DFT results

Crystal	Symmetry	System	Functional	Result
β-MoGe2	I4/mmm	Mn substituting for Mo, 1 in 9	HSE12	density of states within about 0.4 eV of the Fermi level 0.135 states/eV per atom; spin polarisation near the Fermi level -37.92 %; net spin moment of the cell 3.08 μB; largest spin moment on one atom 3.948 μB
VW4CN4	P3m1	-	optB88-vdW	density of states within about 0.4 eV of the Fermi level 0.416 states/eV per atom
rhombohedral YPt4Ga2Al	R-3m, No. 166	-	LAK	density of states within about 0.4 eV of the Fermi level 0.248 states/eV per atom
NiPtAl4	P4/mmm	-	DFT-PBEsol	density of states within about 0.4 eV of the Fermi level 0.419 states/eV per atom